DFT results

When the Cr-Rh-Ir compound CrRh2Ir (P4/mmm, no. 123) is calculated with r2SCAN, the slope of ln(magnetic moment) vs. ln(volume) is 1.53 and the B is 259 GPa. We ran r2SCAN on the Mg-Ni compound MgNi5 (Cmmm, no. 65) and found that its slope of ln(magnetic moment) vs. ln(volume) is 1.02 and its B is 166 GPa. We ran r2SCAN on FeNiB (iron nickel boride) (Ima2, no. 46) and found that its slope of ln(magnetic moment) vs. ln(volume) is 0.58 and its B is 253 GPa. We ran r2SCAN on Dy2Ni3B6 (dysprosium nickel boride) (Cmmm, no. 65) (remark: 4f moments left out) and found that its slope of ln(magnetic moment) vs. ln(volume) is 4.62 and its B is 198 GPa. When Mn23C6 (Fm-3m) is calculated with r2SCAN, the slope of ln(magnetic moment) vs. ln(volume) is 1.52 and the B is 159 GPa. When Ba2FeO4 (I4/mmm) is calculated with r2SCAN+U, the slope of ln(magnetic moment) vs. ln(volume) is 0.16 and the B is 102 GPa. When La4CuTe3 (lanthanum copper telluride) (Cmmm, no. 65) is calculated with r2SCAN+rVV10, the slope of ln(magnetic moment) vs. ln(volume) is 1.24 and the B is 57.0 GPa. We ran r2SCAN on AgV2S4 (C2/m) and found that its slope of ln(magnetic moment) vs. ln(volume) is 0.40 and its B is 62.7 GPa.